Calculated properties

Task: estimate the transition-state theory on rev-vdW-DF2//r2SCAN+rVV10 (no better than guessing on published processes) result for the initial uptake of tetrakis(dimethylamido)hafnium after the inhibitor 3-hexyne (100 Pa; a layer with a one-molecule gap in each cell wherever it stays) on bare W(110) versus amorphous Ta2O5 with 4.7 OH per nm² (precursor at 10 Pa) (remark: this method missed its lab check on sticking probabilities; first steps on ideal surfaces, not a film's selectivity; one patch of a glass that a learned potential made; the slab has a lower form; this approach missed its lab check on selectivity; uptake on Ta2O5 may be too high; uptake on W(110) is rough).
Answer: log10[uptake rate on W(110) / uptake rate on Ta$_{2}$O$_{5}$] at 150 °C -10.4, log10[uptake rate on W(110) / uptake rate on Ta$_{2}$O$_{5}$] at 250 °C -10.5 and log10[uptake rate on W(110) / uptake rate on Ta$_{2}$O$_{5}$] at 350 °C -10.5

Task: estimate the PBEsol + Boltzmann transport with electron-phonon scattering result for tetragonal zirconium dihydride (remark: the same calculation in r2SCAN missed its lab check).
Answer: electron-phonon resistivity at 295 K along [100] 13.0 μΩ-cm, electrical resistivity due to phonon scattering at 295 K, current along c 12.3 μΩ-cm, phonon-limited resistivity 3/Tr(σ) at 295 K 12.8 μΩ-cm and electron mean free path λ at 295 K, from the ρλ product and the phonon-limited resistivity 15.0 nm

Task: estimate the PBE0-D3(BJ) on r2SCAN+rVV10 geometries result for one Ar atom in hydrogenated amorphous silicon carbonitride (SiCN:H) with 39% H (modelled as Si36N22C28H54) (at one cell's bottleneck, centred 2.02 Å from the nearest atom of the undisturbed glass, closest contact Ar to H 2.22 Å) (remark: not checked against measurements; the glass is a bond-switching model).
Answer: E$_{a}$ for permeation (highest transition state on the easiest route through the glass vs. the free gas) 0.54 eV and activation energy for diffusion, from the most stable site to the top of the easiest path through the glass 0.63 eV

Task: estimate the LAK result for TaBe3 (space group R-3m) (r2SCAN structure).
Answer: specific Sharvin conductance, (0001) plane 0.378 ×10¹⁵ S/m², specific Sharvin conductance, (10$\bar{1}$0) plane 0.427 ×10¹⁵ S/m², specific Sharvin conductance, (11$\bar{2}$0) plane 0.420 ×10¹⁵ S/m² and specific Sharvin conductance, (10$\bar{1}$1) plane 0.425 ×10¹⁵ S/m²

Q: What does rev-vdW-DF2 give for Ni_1 on monolayer MoS$_{2}$ (remark: the same calculation in r2SCAN+rVV10 missed its lab check on barriers)?
A: The E$_{a}$ for hopping along the fast-diffusion direction is 0.829 eV.

Q: What does PBEsol ΔSCF on HSE06 geometries give for an O atom (bonded to 1 Si at 1.65 Å and 2 In at 2.14 to 2.17 Å; 0.4 Å into the amorphous SiO2 from the interface) in a stack of model 2 of the amorphous SiO$_{2}$/amorphous InGaZnO$_{4}$ heterostructure (remark: atoms' shifts narrowly missed their lab check; one small model of the interface; includes this model's interface dipole)?
A: The O 1s binding energy shift relative to the average inside the amorphous InGaZnO$_{4}$ is 1.44 eV, the initial-state (IS) term of the O 1s core-level shift (CLS) with the mean line inside the amorphous InGaZnO$_{4}$ taken as zero is 0.73 eV and the O 1s final-state shift vs. the mean BE inside the a-InGaZnO$_{4}$ layer is 0.71 eV.

Q: What does rev-vdW-DF2//r2SCAN+rVV10 give for the ligand transfer O* + NbCl5 → O-NbCl4* + Cl*, which hands Cl to a top In atom (originally bonded to 5 O) on (111)-oriented bixbyite In$_{2}$O$_{3}$ with a clean surface (1.78 nm² cell) (remark: not checked against measurements; a higher saddle may lie on the way)?
A: The energy barrier from the adsorbed state is 1.08 eV and the ΔE$_{TS}$ (relative to the separated reactants) is -1.28 eV.

Q: What does r2SCAN on r2SCAN+rVV10 geometries give for a C atom (bonded to 3 H and Al; one of 2 alike) of intact adsorbed AlMe2Cl on α-quartz SiO2(0001) with 9.7 geminal silanols per nm² (coverage 0.70 per nm²)?
A: The atoms-in-molecules (AIM) charge on C in the ground state is -0.73 e, the atoms-in-molecules (AIM) charge on C with the core vacancy present and its charge counted is -1.37 e, the adsorbate Bader electron gain in the core-hole state (overstates charge transfer) is 0.06 and the difference between the highest and lowest initial-state C 1s shifts of like atoms is 0.17 eV.

Q: What does r2SCAN+rVV10 give for MoOCl4 adsorbed on TiN(111) with θ(O) = 1 at the next N sites and θ(H) = 1/3 on top of the O (0.93 nm² cell) (remark: includes a rearrangement of the surface)?
A: The difference in cell dipole moment, after minus before adsorption (positive if its positive end points outward) is -0.97 e Å, the Δφ on adsorption is 1.88 eV, the ΔZPE for adsorption is 0.01 eV and the harmonic adsorption entropy at 250 °C and 1 bar is -195 J/(mol K).

Q: What does r2SCAN + Landauer transport give for the Σ77 (645)[11-2] symmetric tilt grain boundary in fcc Al (remark: this method missed its lab check)?
A: The RA product is 0.349 fΩ m², the average reflection probability R is 32.8 % and the G/A (Landauer) is 0.9385 ×10¹⁵ S/m².

Task: estimate the RPBE on r2SCAN geometries result for $\mathrm{V_{W}}^{×}$ in tetragonal ditungsten nitride (W$_{2}$N) (space group I4$_{1}$/amd) (remark: not checked against measurements; may be off by 1 eV or more, as the host rearranges round the W vacancy; the host's order may not be its lowest; two searches gave different forms of the vacancy; the vacancy reconstructs).
Answer: formation energy referenced to bulk W -2.82 eV

Task: estimate the RPBE on rescaled r2SCAN geometries result for a freestanding 3.09-nm-thick (10$\bar{1}$0)-oriented thin film of hexagonal osmium (Os) (space group P6$_{3}$/mmc) (26 atomic layers, both faces Os-terminated and cut 0.79 Å above the next layer) (remark: functionals differ widely on its moments).
Answer: max. site magnetic moment 0.15 Bohr magnetons, minimum local magnetic moment (negative if antiparallel to the largest) -0.01 Bohr magnetons and summed site magnetic moments Σm_i per 26-atom cell 0.30 Bohr magnetons

Q: What does rev-vdW-DF2//r2SCAN+rVV10 give for the reaction HfI4 → HfI4* (between the inhibitors) at a full inhibitor layer of bis(dimethylamino)dimethylsilane (bound by SiMe2(NMe2)2 → SiC6H17N2* + ½ H2; 1.9 per nm²) on bare ruthenium(0001) (1.57 nm² cell) (remark: not checked against measurements; the inhibitors move aside, over an unknown barrier; the top may be a constrained point on the way into the layer)?
A: The saddle-point energy relative to the isolated reactants is 0.39 eV and the reaction barrier from the adsorbed state is 0.83 eV.

Task: estimate the RPBE-D3//r2SCAN+rVV10 result for adsorption structure of HfCl$_{4}$ on bare, non-hydroxylated α-Al$_{2}$O$_{3}$(0001) (coverage 0.73 per nm², reacted: split into HfCl3 (on Al and O) and Cl (on Al), 1 Hf-Cl bond opened) (remark: not checked against measurements; other products may be lower).
Answer: reactive adsorption energy from the gas (negative if exothermic) -4.03 eV

Q: What does LAK give for a stack of amorphous SiO2 between Ru(0001) electrodes with 1.1 more O per nm² (interface 2) (remark: one small model of the interface; the same calculation in HSE06 failed its lab check on electron barriers)?
A: The hole barrier height from the Fermi level to the oxide VBM is 3.51 eV.

Task: estimate the r2SCAN ΔSCF result for the O atom (of those within 4 Å) whose 1s level changes most at an O vacancy (charge 0) in amorphous oxide with a metal composition of In:Ga:Zn = 5:1:3 (remark: not checked against measurements; a learned potential made the glass; some sites may ionize in a larger cell; some sites aren't minima in HSE06).
Answer: avg. ΔBE(O 1s) (15 sites, vs. mean O BE of the defect-free film) -0.05 eV, O 1s core-level binding energy shift relative to the O average in the defect-free film (minimum over 15 sites) -1.00 eV, O 1s chemical shift with respect to the average O 1s binding energy in the defect-free film, highest of 15 sites 0.57 eV and 1-sigma scatter of the oxygen 1s core-electron binding energy shift (ΔCEBE) across 15 sites 0.37 eV

Task: estimate the B3LYP-D4/C-PCM result for the first transition state in the aqueous cleavage of the Si-Si bond of Si(OSiH3)(SiH3)2-SiH3 (a cluster model of silicon under its native oxide) by OH⁻ (3 further explicit waters, etchant at 1 mol/L, associative path; at this point: Si-O forms and H transfer).
Answer: length of the Si–Si bond to the leaving group 2.346 angstrom, imaginary-mode frequency ν$_{i}$ (magnitude) 430 cm⁻¹, incipient Si–O bond length 2.682 angstrom and attack angle relative to the bond to the leaving group 73 deg

Q: What does HSE06 on r2SCAN geometries give for an In atom (neighbours O at 2.06, 2.10, 2.18, 2.50 and 2.52 Å; H at 1.79 Å; nearest metal Zn at 3.16 Å; 1.79 Å from the defect) at interstitial H (charge -1; as H on metal; nearest metals In at 1.8 Å, In at 1.9 Å, Zn at 2.6 Å, Ga at 2.8 Å and In at 3.4 Å) in a-InGaZnO$_{4}$ at a low density of 5.24 g/cm³ (remark: such values missed their lab check, which had only other elements; a learned potential made the glass; usually not the lowest form at this charge; includes a lasting rearrangement of the glass)?
A: The ¹¹⁵In NMR quadrupolar coupling parameter C_Q is -284 MHz and the electric-field-gradient (EFG) asymmetry η is 0.77.

Q: What does r2SCAN-D4//ωB97X-D3(BJ) give for the homogeneous gas reaction in which Pt(CH$_{2}$CHCH$_{2}$)$_{2}$ and Zn(C$_{2}$H$_{5}$)$_{2}$ swap ligands to yield Pt(CH$_{2}$CHCH$_{2}$)(C$_{2}$H$_{5}$) and Zn(CH$_{2}$CHCH$_{2}$)(C$_{2}$H$_{5}$) (remark: not checked against measurements; the saddle lies below the separated products)?
A: The ΔH‡(298 K) relative to separated reactants on the singlet surface is 26.7 kJ/mol.

Task: estimate the PBE0-D3(BJ)//ωB97X-D3(BJ) result for the gas-phase dissociative ionization e⁻ + Rh(Me-amd)(C2H4)2 → Rh(Me-amd)(C2H4) + C2H4⁺ + 2 e⁻ (Me-amd: N,N'-dimethylacetamidinato) (remark: not checked against measurements).
Answer: thermodynamic threshold (T = 0 K) 11.84 eV

Q: What does r2SCAN+rVV10//rev-vdW-DF2 give for the reaction chain-C6* → CCCCC* + C* on Ni/Si-terminated NiSi(111) (chain-C6: a chain of bare carbon atoms) (remark: the same calculation in rev-vdW-DF2 missed its lab check; the surface itself rearranges)?
A: The activation energy (E$_{a}$) relative to the adsorbed reactant state is 2.27 eV.

Task: estimate the HSE06 result for substitutional defect Fe_Hf in an unsupported 1T-HfS$_{2}$ sheet one monolayer thick (remark: such values missed their lab check).
Answer: (0/+) defect level above the top of the valence band 0.16 eV, (0/+) defect level below the bottom of the conduction band 2.02 eV, absolute (+1/0) transition level (vacuum level = 0) -6.90 eV, (-/0) defect level above the top of the valence band 0.50 eV, (-/0) defect level below the bottom of the conduction band 1.68 eV and absolute (0/-1) transition level (vacuum level = 0) -6.56 eV

Q: What does harmonic transition-state theory on optB88-vdW//rev-vdW-DF2 give for the reaction CH2N* → CH2* + N* on Al/Co-terminated CoAl(110) (remark: the same calculation in rev-vdW-DF2 missed its lab check on barriers)?
A: The log10(k$_{1}$/s⁻¹), forward step, T = 200 °C is -5.4, the log10(k$_{1}$/s⁻¹), forward step, T = 300 °C is -2.1, the log10(k$_{1}$/s⁻¹), forward step, T = 400 °C is 0.2 and the log10 k$_{b}$ (s⁻¹ per site, unit coverages) at 300 °C is -0.2.

Task: estimate the PBEsol on HSE06 geometries result for $\mathrm{Nb_{i}}$ in diamond cubic silicon (space group Fd$\bar{3}$m) (charge 0, spin 1/2, about C3v symmetry, nucleus: Si with 4 Si at 2.33 to 2.35 Å, 4.53 Å from the atom with the most spin, mean of 3 alike) (remark: sensitive to the k-mesh).
Answer: net unpaired spin inside the atomic Voronoi polyhedron 0.005 electrons

Q: What does r2SCAN+rVV10 give for a freestanding ($\bar{1}$11)-oriented monoclinic HfO$_{2}$ (P21/c) thin film with a thickness of 3 cation layers (in-plane lattice relaxed, with areas as cut, bare) (remark: not checked against measurements)?
A: The lower principal in-plane strain from the bulk's lattice (positive if tensile) is -2.27 %, the higher principal in-plane strain from the bulk's lattice (positive if tensile) is -0.57 % and the energy gained by relaxing the in-plane lattice is 23.3 meV per cation.

Task: estimate the optB88-vdW//rev-vdW-DF2 result for HCl(ads) on Cl-precovered Rh(111) with an Cl areal density of 7.0 × 10^14 cm⁻² (1.01 nm² cell) (remark: the same calculation in rev-vdW-DF2 missed its lab check on clean surfaces; it binds differently on the clean surface).
Answer: adsorption energy penalty vs. the clean surface (positive = weaker binding) 0.06 eV

Q: What does PBEsol give for (Li, V) co-doped layered hexagonal AlN with 16.7% Li and 16.7% V on the cation sites, layers held flat (stress-free, one quasi-random Al32Li8V8N48 cell) (remark: not checked against measurements; an electronic state is unsure)?
A: The cell parameter a is 3.322 angstrom and the cell length c is 4.135 angstrom.

Task: estimate the LDA result for monoclinic (P21/c) ZrO2 with Lu on 6.25% of the cation sites and Nb on 6.25% of the cation sites (stress-free, one quasi-random Zr28Lu2Nb2O64 cell) (remark: not checked against measurements).
Answer: ε$_{∞}$ (mean) 5.37

Q: What does DD-PBE0 on r2SCAN geometries give for an extra Pb atom in amorphous SiO2 (charge +1, Fermi level at mid-gap, mean over cells' lowest sites) (remark: not checked against measurements; a learned potential made the glass)?
A: The dissolution energy with respect to a free Pb atom is -1.50 eV.

Q: What does r2SCAN + SOC give for tetragonal SrNb$_{4}$O$_{6}$ (space group P4/mmm) (r2SCAN structure)?
A: The a-axis ρ₀λ figure of merit in the constant-mean-free-path approximation is 17.9 ×10⁻¹⁶ Ω m², the ρλ along the c axis at constant λ is 522 ×10⁻¹⁶ Ω m² and the ρλ product (constant mean free path, from the direction-averaged conductivity) is 26.4 ×10⁻¹⁶ Ω m².

Q: What does ωB97X-D3(BJ) give for gaseous MnO3Cl⁺ (doublet, rearranged, cation of: chlorotrioxomanganese)?
A: The net Hirshfeld charge on the Mn atom is 0.63 e, the lowest Hirshfeld partial charge on any O atom is -0.02 e, the maximum O partial atomic charge (Hirshfeld) is 0.13 e, the net Hirshfeld charge on the Cl atom is 0.14 e, the Hirshfeld atomic spin population of manganese is -0.27 and the minimum Hirshfeld atomic spin population ρ$_{s}$(O) is -0.02.

Task: estimate the rev-vdW-DF2 result for SiH$_{2}$OH* → SiH$_{2}$* + OH* on Mo(110) (remark: not checked against measurements).
Answer: energy change of the surface reaction, each species adsorbed on its own -0.35 eV